Calculated properties

Crystal; Symmetry; Case; Method; Remark; Result
hexagonal GeO2; -; complex formed by F incorporated on the O sublattice and Hf incorporated on the Ge sublattice (F_{O}–Hf_{Ge}), charge 0, spin 1/2, about C1 symmetry, nucleus: O with 2 Ge at 1.74 to 1.77 Å, 1.77 Å from the atom with the most spin, the lower in isotropic coupling's size of 2 such; HSE06 hybrid DFT; this charge is never the stable one; "a_iso(¹⁷O) -61.9 MHz; A_dip(¹⁷O) (A∥ = A_iso + 2A_dip) -10.7 MHz; ¹⁷O quadrupole coupling constant -7.77 MHz; asymmetry parameter η 0.43; local spin population from Voronoi analysis 0.064 electrons; atomic s spin population ρ_s (PAW sphere) 0.007 electrons"
diamond (Fd-3m) with Sn on 0.781% of the C sites (1.4×10²¹ cm⁻³); -; periodic array of neutral dopants, at the undoped r2SCAN lattice, no spin-orbit coupling; TASK on r2SCAN geometries; not checked against measurements; "energy shift upon doping of the lowest component of the split valence band maximum -0.682 eV; spectral weight of the lowest VBM-derived level 32 %; shift of the second-lowest VBM sublevel (doped − undoped) 0.387 eV; spectral weight w of the second-lowest-lying state split from the VB edge 65 %"
HfZrO4; Pc; Al on Zr's site next to Y on Zr's site, polar orthorhombic phase, Hf and Zr in alternate (001) planes, charge -1, spin 1/2, about C1 symmetry, nucleus: Y with 8 O at 2.14 to 3.04 Å, part of the defect, 2.58 Å from the atom with the most spin; HSE06 hybrid DFT; "this charge is never the stable one; the isotropic part lacks core polarization"; "⁸⁹Y Fermi contact coupling a_iso 0.30 MHz; ⁸⁹Y dipolar hyperfine coupling constant T (A∥ = A_iso + 2T) -0.89 MHz"
baddeleyite-type HfO2; -; complex formed by Sn incorporated on the Hf sublattice and Ti incorporated on the Hf sublattice (Sn_{Hf}–Ti_{Hf}), in the q = 0 charge state; r2SCAN meta-GGA; such values missed their lab check; "O 1s binding energy shift relative to defect-free bulk in the initial-state approximation (single atom 1.2 Å from the defect centre) 0.28 eV; O 1s binding energy shift relative to defect-free bulk in the initial-state approximation (single atom 1.3 Å from the defect centre) 0.22 eV; O 1s binding energy shift relative to defect-free bulk in the initial-state approximation (single atom 2.4 Å from the defect centre) 0.38 eV; O 1s binding-energy shift from the defect-free crystal in the initial-state approximation (average of 2 atoms 2.6 Å from the defect center) 0.15 eV; O 1s binding energy shift relative to defect-free bulk in the initial-state approximation (single atom 2.7 Å from the defect centre) -0.16 eV; O 1s binding energy shift relative to defect-free bulk in the initial-state approximation (single atom 3.0 Å from the defect centre) 0.03 eV"
(0001) surface of 4H-SiC with every top-layer Si atom terminated by a single OH; -; "C atom (bonded to 3 H and Al; one of 2 alike) of intact adsorbed AlMe2(OiPr), surface coverage 1.02 nm⁻²"; PBEsol ΔSCF on r2SCAN+rVV10 geometries; "its lab check passed, but had no case like this; an idealized termination"; "C 1s core ionization energy (relative to the vacuum level of the surface with no adsorbate, calibrated using one experimental peak) 287.89 eV; C 1s chemical shift referenced to the substrate's own C 1s line 0.02 eV"
P substituting Co at the Σ3 (112)[1-10] symmetric tilt GB in Fm3̄m fluorite CoSi2; -; solute on the Co site 1.1 Å away from the interface plane, boundary area of 1.04 nm² per solute atom; r2SCAN meta-GGA; not checked against measurements; E_seg vs. substitutional solute in bulk CoSi2 (E_seg < 0: segregation favored) -0.52 eV
Si dangling bond (backed by two Si and one O) with added F near the interface of HfO2/SiO2 on Si(001) (model 2); -; distance from interface 1 0.6 Å, within Si, upper (001) face adjoining SiO2; r2SCAN meta-GGA; "one site in one model; the site was built around H, so may be tight; a lower structure may be missing; not checked against measurements"; "passivation reaction energy referenced to molecular F2 (E_F at Si mid-gap, negative = exothermic) -5.49 eV; reaction energy for passivation by HF with release of 1/2 H2 (E_F at Si mid-gap, negative = exothermic) -2.68 eV"
amorphous InGaO_x (In/Ga = 1/5); -; "O atom (bonded to 3 In and 1 Ga; 2.83 Å from the defect) at an O vacancy holding one H (charge +1; as H on metal; the missing O was bonded to 1 In and 2 Ga; nearest metals Ga at 2.0 Å, In at 2.1 Å, Ga at 3.0 Å, Ga at 3.1 Å and Ga at 3.6 Å)"; r2SCAN meta-GGA; "not checked against measurements; a learned potential made the glass; without the cell's charged background, about 0.2 eV higher per unit of positive charge; with the core hole its sign may differ"; "O 1s binding energy shift without final-state effects, relative to the O average in the defect-free film 0.93 eV; ΔE_B(O 1s, initial state) with respect to the same site in the defect-free cell -0.01 eV"
the reaction Rh(CH2CHCHCH2)(Cp)* → Rh(Cp)* + CH2CHCHCH2* on Rh(111); -; -; harmonic transition-state theory on r2SCAN+rVV10//rev-vdW-DF2; "the same calculation in rev-vdW-DF2 missed its lab check on barriers; an adsorbate's ring lies on the surface, and has nearly left its metal; DFT didn't follow the whole path; the slab's lower magnetic state isn't used"; "200 °C forward rate constant, log10(k/s⁻¹) 5.4; 300 °C forward rate constant, log10(k/s⁻¹) 6.7; 400 °C forward rate constant, log10(k/s⁻¹) 7.7"
thermal ALD, MoCp2Cl2/HCHO, Mo on Mo(110); -; doses: 10 Pa for 2 s then 100 Pa for 10 s, with 5 s purges; a mean-field microkinetic model on r2SCAN+rVV10//rev-vdW-DF2 (worse than guessing on published processes); "this model missed its lab check; the precursor already loosens a ligand as it lands; the model has no sink for the precursor's carbon, so any that stays limits growth; saturation is unsure, as dense layers rebuild the surface; no growth of Mo, with solid MoO2 favoured; that may be false, as this functional puts deposition too far uphill"; "net Mo deposition per ALD cycle at 300 °C 0.00 atoms/nm²; net Mo deposition per ALD cycle at 400 °C 0.00 atoms/nm²"
the gas-phase protolysis WHCl5 + H2 → WH2Cl4 + HCl; -; -; PBE0-D3(BJ)//ωB97X-D3(BJ); the same calculation in ωB97M-V missed its lab check on transition metals' reaction enthalpies; heat of reaction ΔH at 298 K 22.8 kJ mol⁻¹
hydroxylated hexagonal La2O3(0001), with 10.0 OH per nm²; -; "N atom (in C8H20N2OTa; bonded to C and Ta; accepting an H bond from O) of the adsorbed product of the step O-Ta(NtBu)(NEt2)2* + H2O → O-Ta(NtBu)(NEt2)(OH)* + HNEt2 (earlier: Ta(NtBu)(NEt2)3 binds at O-H and loses NEt2 as HNEt2), coverage 0.83 per nm²"; r2SCAN on r2SCAN+rVV10 geometries; "one of several forms of this termination; the surface is metastable, as it has a lower form; the product may have lower forms"; N Bader charge (ground state) -1.36 e
an O vacancy near the interface of Al2O3 on As-terminated GaAs(001); -; 5.9 Å into the amorphous Al2O3 from interface 1, the upper As-terminated (001) face of GaAs against Al2O3, total charge +1, reaction: H in the O vacancy → the vacancy + H on a nearby anion; r2SCAN meta-GGA; "one path at one site in one model; may include a change elsewhere in the stack; the products have a lower arrangement; not checked against measurements"; "reverse barrier 0.82 eV; E_FS − E_IS 1.86 eV"
amorphous InZnO_x (In/Zn = 1/1); -; "O atom (bonded to 3 In and 1 Zn; to 4 In and 1 Zn without the defect; 2.73 Å from the defect) at an O vacancy (charge +2; the missing O was bonded to 4 In; nearest metals In at 2.2 Å, In at 2.3 Å, In at 2.4 Å, In at 2.8 Å and Zn at 3.2 Å)"; LAK on r2SCAN geometries; "such values missed their lab check; a learned potential made the glass"; ¹⁷O quadrupole coupling C_Q (eQV_zz/h) -2.73 MHz
zinc blende AlN co-doped with 16.7% Be and 16.7% Zr on the cation sites; -; zero stress, one Al32Be8Zr8N48 special quasirandom structure (SQS); r2SCAN+rVV10; -; "effective coordination number of Al 4.0; mean bond length at Al sites 1.896 angstrom; effective coordination number of Zr 4.0; mean bond length at Zr sites 2.052 angstrom; effective coordination number of Be 3.8; mean bond length at Be sites 1.828 angstrom"
bare Cu(100); -; Cl atom (bonded to 4 Cu of the surface) of reacted SiH2Cl2 (split into ClH2Si (on Cu) and Cl (on Cu)), coverage 0.99 per nm²; PBEsol ΔSCF on r2SCAN+rVV10 geometries; "not checked against measurements; other products may be lower"; ΔBE(Cl 2p3/2) vs. Cl bonded to Si in SiH2Cl2(g) (adsorbate-free surface work function Φ added) -3.01 eV
Si on C's site near the interface of nitrided SiO2 on the polar faces of 4H-SiC; -; 6.4 Å into the 4H-SiC from interface 1, the Si face, (0001), of 4H-SiC against nitrided SiO2, at a site bonded to 4 Si; TASK; "one site in one model; shallow levels aren't counted"; "favored charge state with the Fermi energy at the 4H-SiC VBM 1 e; stable charge state at the CBM of 4H-SiC 0.00 e"
C; Fd-3m; Al on C's site at the intrinsic stacking fault on (111), q = 0, with its own carrier (heavy-doping limit), referenced to the same site in the bulk; r2SCAN (VASP); not checked against measurements; "segregation energy in a hexagonally stacked layer 0.3 Å from the fault centre -0.682 eV; segregation energy in a hexagonally stacked layer 1.8 Å from the fault centre -0.242 eV; segregation energy in a cubic-stacked layer 2.3 Å from the fault centre -0.403 eV; segregation energy in a cubic-stacked layer 3.9 Å from the fault centre 0.073 eV; segregation energy in a cubic-stacked layer 10.1 Å from the fault centre 0.000 eV"
amorphous InGaZnO_x (In/Ga/Zn molar ratio 1/3/6); -; "O atom (neighbours Ga at 1.83 Å (which has 4 O), Zn at 1.98 Å (4 O), Zn at 2.02 Å (4 O), Zn at 2.27 Å (4 O); 2.4 Å from the defect) at interstitial H (charge -1; as H on metal; nearest metals Zn at 1.7 Å, Zn at 1.8 Å, Zn at 1.9 Å, Zn at 2.4 Å and Ga at 3.1 Å)"; r2SCAN meta-GGA; "such values missed their lab check; a learned potential made the glass; usually not the lowest form at this charge; includes a lasting rearrangement of the glass; the sign means little, as η is near 1"; "¹⁷O quadrupole coupling C_Q (eQV_zz/h) 3.26 MHz; electric field gradient asymmetry parameter 0.93"
amorphous-phase HfF4; -; ligand transfer F* + SiHCl(CH3)2 → H* + SiFCl(CH3)2, which hands H to a top Hf atom (originally bonded to 6 F), cell area 1.39 nm²; r2SCAN+rVV10; one site of one small amorphous model; "transition-state Bader charge of the reacting F atom -0.81 e; transition-state Bader charge of the reacting Hf atom 2.82 e; transition-state Bader charge of the reacting Si atom 2.96 e; transition-state Bader charge of the reacting H atom -0.64 e"
amorphous InGaZnO_x (In/Ga/Zn molar ratio 3/1/2); -; "In atom (bonded to 6 O and 1 H; to 6 O without the defect; 2.35 Å from the defect) at interstitial H (charge -1; as H on metal; nearest metals Ga at 1.7 Å, In at 1.9 Å, In at 2.3 Å, Zn at 3.2 Å and Ga at 3.5 Å)"; r2SCAN meta-GGA; "such values missed their lab check, which had only other elements; a learned potential made the glass; usually not the lowest form at this charge"; "¹¹⁵In NMR quadrupolar coupling parameter C_Q -173 MHz; electric field gradient asymmetry parameter 0.87"
gas-phase dissociative electron attachment e⁻ + Ti(vinyl)4 → Ti(vinyl)3⁻ (rearranged) + C2H3; -; -; CCSD(T)//ωB97X-D3(BJ); "not checked against measurements; a ground state's spin is unsure"; 0 K thermochemical threshold energy 2.30 eV
amorphous Si3N4 surface carrying 4.3 × 10¹⁴ NH2/cm² and 4.3 × 10¹⁴ NH/cm²; -; "band of the rock of CH3 bonded to Si (the 3rd highest in wavenumber of 4 such; one mode per cell) at the reacting site after the step N-H* + SiMe3(NMe2) → N-SiMe3* + HNMe2, simulation cell of 1.2 nm²"; rev-vdW-DF2; "not checked against measurements; one small patch, and a learned potential made the glass; the product may have lower forms"; integrated IR absorption intensity per cell, polarised along the surface normal 0.8 km/mol
wurtzite AlN; P6_3mc; complex formed by S incorporated on the N sublattice and Zr incorporated on the Al sublattice (S_{N}–Zr_{Al}), charge 0, spin 1, about C3v symmetry, nucleus: Al with 3 N at 1.85 to 1.87 Å and 1 S at 2.19 Å, 3.77 Å from the atom with the most spin, mean of 3 alike; PBEsol on HSE06 geometries; the isotropic part lacks core polarization; "isotropic component of the aluminum-27 hyperfine interaction 18.0 MHz; ²⁷Al anisotropic hyperfine constant b (A∥ = a + 2b) 1.45 MHz"